Computed values

a 5-layer stack of MoS2 in AbA BcB CaC AcA BaB stacking, sites lettered from the bottom, anions in capitals
functional: DFT-LDA
remark: not checked against measurements; the LDA lacks long-range dispersion
interlayer binding energy Eb per interface: 12.67 meV Å⁻²